DFT results

Within DFT-LDA, VTaC$_2$ (space group P4/mmm, #123) is found to have a density of states within about 0.2 eV of the Fermi level of 0.511 states/eV per atom and a mean Fermi velocity of 5.112 10⁵ m/s.
Within DFT (PBEsol), NiPdPt$_2$Si$_4$ (space group Pm, #6) is found to have a density of states within about 0.2 eV of the Fermi level of 0.298 states/eV per atom.
ordered Hf$_{1.5}$Zr$_{0.5}$N (space group Amm2, #38) (under uniaxial strain of +2.4% in the [001] direction, other dimensions fixed) was studied in DFT (PBEsol), where its density of states within about 0.2 eV of the Fermi level equals 0.442 states/eV per atom, its energy relative to the unstrained cell equals 9.451 meV/atom and its uniaxial stress, positive in tension equals 8.190 GPa.
TaNbN2 (space group C2/m) (at 1.5 GPa) was studied in DFT (PBE), where its density of states within about 0.2 eV of the Fermi level equals 0.362 states/eV per atom.
Within rSCAN, TiO (space group Fm-3m) is found to have a density of states within about 0.2 eV of the Fermi level of 0.619 states/eV per atom.
W$_3$V$_2$Hf (space group Cmmm, #65) was studied in DFT (PBEsol), where its density of states within about 0.2 eV of the Fermi level equals 0.995 states/eV per atom.
hafnium monosilicide (HfSi) (space group Cmmm, #65) was studied in DFT (PBE) (remark: doubtful), where its density of states within about 0.2 eV of the Fermi level equals 0.474 states/eV per atom.
Within r2SCAN meta-GGA, W$_2$MoTa (space group Pmmm, #47) is found to have a density of states within about 0.2 eV of the Fermi level of 0.376 states/eV per atom and a mean Fermi velocity of 7.721 10⁵ m/s.
Within DFT (PBEsol), ordered Hf$_{0.5}$Ti$_{0.5}$Ge (space group Amm2, #38) is found to have a density of states within about 0.2 eV of the Fermi level of 0.448 states/eV per atom and a mean Fermi velocity of 4.077 10⁵ m/s.
manganese antimonide (MnSb) (space group P6$_3$/mmc, #194) was studied in DFT (PBEsol), where its density of states within about 0.2 eV of the Fermi level equals 0.755 states/eV per atom, its spin polarisation near the Fermi level equals -25.75 % and its largest spin moment on one atom equals 2.876 μB. Measurements on MnSb (P63/mmc) find an ordered moment of 3.3 μB (powder, for Mn, 293 K, form factor extrapolated to H = 0, neutron diffraction).
NiPt$_2$IrSi$_4$ (space group Pm, #6) ((100) biaxial strain, ε = -1.5%) was studied in r2SCAN meta-GGA, where its density of states within about 0.2 eV of the Fermi level equals 0.222 states/eV per atom.
W$_6$Ta (space group I4/mmm, #139) ((001) biaxial strain, ε = -0.75%) was studied in WC (remark: doubtful), where its density of states within about 0.2 eV of the Fermi level equals 0.350 states/eV per atom.
Within DFT-LDA, tantalum nitride (TaN) (space group P6$_3$/mmc, #194) is found to have a density of states within about 0.2 eV of the Fermi level of 0.166 states/eV per atom, a mean Fermi velocity of 4.567 10⁵ m/s, a shear modulus (Hill average) of 243.7 GPa, a Young's modulus (Hill average) of 603.5 GPa, an elastic constant C11 of 715.7 GPa and an elastic constant C12 of 252.3 GPa. When TaN (hexagonal) is measured, the Young's modulus is 590 GPa.
NiFeB$_2$ (space group Amm2, #38) (under uniaxial strain of +2% in the [010] direction, other dimensions fixed) was studied in AM05, where its density of states within about 0.2 eV of the Fermi level equals 0.486 states/eV per atom, its mean Fermi velocity equals 2.846 10⁵ m/s, its spin polarisation near the Fermi level equals 2.10 % and its largest spin moment on one atom equals 0.966 μB.
Within DFT (PBEsol), ordered Au$_3$Sn$_{0.5}$Ge$_{0.5}$ (space group Pmm2, #25) ((001) biaxial strain, ε = -0.8%) is found to have a density of states within about 0.2 eV of the Fermi level of 0.287 states/eV per atom and a mean in-plane stress, positive in tension of -0.717 GPa.
NiPdPtFe (space group Cmmm, #65) ((001) biaxial strain, ε = +0.75%) was studied in DFT (PBE), where its density of states within about 0.2 eV of the Fermi level equals 1.014 states/eV per atom, its spin polarisation near the Fermi level equals -51.31 %, its largest spin moment on one atom equals 3.044 μB, its energy relative to the unstrained cell equals 1.414 meV/atom and its mean in-plane stress, positive in tension equals 2.471 GPa.